First-principles data

reaction Ir(cod)(Cp)* → Ir(Cp)* + cod* on Ir(211) precovered with 5.5 H per nm², 1.82 nm² cell, cod: 1,5-cyclooctadiene | rev-vdW-DF2 (remark: the barrier may be far too high, as the path may not begin at the reactant's lowest pose; DFT didn't follow the whole path) | breaking Ir-C bond distance at the TS 3.22 Å | absolute value of the transition-state imaginary frequency, frozen slab 61 cm-1 | net QTAIM charge on the adsorbate in the transition state 0.49 e | ZPE correction to the forward barrier -0.03 eV